Calculated properties

At the HISS level, an O vacancy with added H and F near the a-SiO2/a-InGaZnO4 interface (model 2) (d_int = 5.7 Å (in a-SiO2, from interface #1)) (remark: one site in one model; not checked against measurements) shows a reaction energy of passivation referenced to H2 and F2 molecules (exothermic < 0), Fermi level at amorphous InGaZnO4 mid-gap of -4.56 eV and a passivation reaction energy (negative if exothermic) from HF (Fermi level at mid-gap of amorphous InGaZnO4) of -1.52 eV.